| crystal | method | remark | thermochemical threshold energy at 0 K [eV] |
|---|---|---|---|
| gas-phase dissociative electron attachment e⁻ + InMe(SiH3) → In(SiH3)⁻ + CH3 | r²SCAN-D4//ωB97X-D3(BJ) | not checked against measurements | 0.35 |
| electron-impact fragmentation of HfCl4(AsH3) gas into the cation HfCl3(AsH3)⁺ and the atomic anion Cl⁻ | PBE0-D3(BJ)//ωB97X-D3(BJ) | not checked against measurements | 7.66 |
| gas-phase electron-impact dissociative ionization e + WOCl2 → WCl2⁺ + O + 2e | PBE0-D3(BJ)//ωB97X-D3(BJ) | not checked against measurements; a ground state's spin is unsure | 15.51 |
| gas-phase electron-impact dissociative ionization Mg(O2CH) + e⁻ → O2CH⁺ (rearranged) + Mg + 2e⁻ | ωB97M-V//ωB97X-D3(BJ) | not checked against measurements | 10.97 |